Calculated properties

| Crystal | Symmetry | Case | Theory | Remark | Surface energy [J/m²] | experimental value |
|---|---|---|---|---|---|---|
| Ti2TaB6 (11-23) surface | R-3m, No. 166 | - | DFT (r2SCAN) | - | 2.7 | - |
| TiGeF6 (01-12) surface | R3, No. 146 | - | DFT (r2SCAN) | - | 0.1 | - |
| MnRhBi3 (010) surface | Cmmm, No. 65 | - | r²SCAN+rVV10 | - | 0.3 | - |
| Ba3Pt7Au8 (10-10) surface | P-62m, No. 189 | - | DFT (r2SCAN) | - | 1.2 | - |
| Th5Be4Ga2Ge2Si3 (131) surface | Cmcm, No. 63 | - | DFT (r2SCAN) | - | 1.3 | - |
| MoBe12 (111) surface | I4/mmm, No. 139 | - | DFT (r2SCAN) | - | 2.5 | - |
| Ta4FeSi (111) surface | P4/mcc, No. 124 | - | DFT (r2SCAN) | - | 2.8 | - |
| Ga2Ti4N3 (01-18) surface | R-3m, No. 166 | - | DFT (r2SCAN) | - | 1.4 | - |
| Ni3IrAs4Se4 (001) surface | P1, No. 1 | - | DFT (r2SCAN) | - | 0.6 | - |
| C12As4N12BrF31 (011) surface | P1, No. 1 | - | r²SCAN+rVV10 | - | 0.1 | - |
| LiLaCu2Se3 | Pnma | (010) surface | r²SCAN+rVV10 | - | 0.6 | - |
| titanium disilicide (TiSi2) | I4_1/amd, No. 141 | (112) face | DFT (r2SCAN) | - | 1.7 | - |
| pyrochlore Lu2Mn2O7 (110) surface | - | - | DFT (r2SCAN) | may be polar | 1.7 | - |
| alpha-zirconium (10-10) surface | P6_3/mmc, No. 194 | - | DFT (r2SCAN) | - | 1.8 | Zr (α (hcp), P63/mmc): mean surface energy 1.9 J/m² |
| LiNbO3-type nickel titanium oxide (10-14) surface | - | - | r²SCAN+U | may be polar | 2.1 | - |
| Ru5ZnAl7 (114) surface | P-1, No. 2 | - | DFT (r2SCAN) | - | 1.9 | - |
| ZnRe3N6 | P63/mcm | (0001) surface | DFT (PBEsol) | - | 0.9 | - |
| chalcopyrite lithium selenogallate (101) surface | - | - | r²SCAN+rVV10 | - | 0.6 | - |
| Ni3GeN (110) surface | Pm-3m, No. 221 | without spin polarization | DFT (r2SCAN) | perhaps lowered by a distortion | 0.7 | - |
| Sc2BiO (001) surface | P4/nmm, No. 129 | - | DFT (r2SCAN) | - | 0.5 | - |
| Ge12Si12O47Te (1-11) surface | P1, No. 1 | - | DFT (r2SCAN) | - | 1.1 | - |
| LuSc22MoSe24S24 (001) surface | P1, No. 1 | - | DFT (r2SCAN) | - | 0.5 | - |
| Bi5Nb3O16 (101) surface | P2, No. 3 | - | DFT (r2SCAN) | may be polar | 0.9 | - |
| PtW2N3 (10-10) surface | P-6m2, No. 187 | - | DFT (r2SCAN) | - | 2.5 | - |